Calculated properties

compound & symmetry & case & observed & functional & remark & computed E_g^dir [eV] \\
\hline
GeSiO4 & #4 & ε_biax = +1.5% in the (001) plane & - & B3LYP & - & 6.052 \\
Na2HCl & R-3m & -0.8% biaxial strain in the (0001) plane & - & PBE0@PBE & - & 5.960 \\
InAlSb2 & #160 & - & - & PBE0@PBE & - & 1.375 \\
AsP & - & sheet, -1.5% in-plane biaxial strain & - & PBE+D3 & - & 0.547 \\
TiSi2O6 & #21 & cell parameters taken from SnSi2O6 & - & DFT-PBEsol & - & 4.122 \\
hexagonal diamond elemental silicon & #194 & - & Si (Fd-3m): smallest direct gap 3.4 eV (298 K, at Γ) & B3PW91 & - & 2.199 \\
SiCO4 & #20 & - & - & PBE+D3 & - & 6.504 \\
GeSi2N4 & #11 & (001) biaxial strain, ε_∥ = +3%, ε_⊥ = 0 & - & GFN1-xTB (tight binding) & - & 3.224 \\
In3GaP2As2 & #156 & - & - & DFT-PBE & doubtful: the gap is so narrow that the bands may be crossed or inverted & 0.031 \\
rutile titanium(IV) oxide & #136 & uniaxially strained by +3% along [001] & unstrained TiO2 (rutile, P42/mnm): smallest direct gap 3.2 eV & GW (G0W0@LDA) & - & 3.184 \\
Bi2Te3 (dibismuth tritelluride) & #166 & - & smallest direct gap 0.18 eV & PBEsol+D3(BJ) & - & 0.233 \\
ZrSn3S8 & #166 & - & - & DFT-PBE & - & 0.750 \\
MoCr2Ge6 & #21 & cell parameters taken from MoCr2Si6 & - & DFT (LDA) & doubtful: the gap is so narrow that the bands may be crossed or inverted & 0.213 \\
Al2AsSb & #160 & uniaxially strained by +1% along [11-20] & - & r2SCAN+D3(BJ) & - & 0.836 \\
NaY2CuS4 & #63 & uniaxially strained by +1.5% along [001] & - & PBE0 & - & 2.659 \\
WMoO6 & #103 & ε_biax = -0.5% in the (100) plane & - & DFT (r2SCAN) & - & 1.225 \\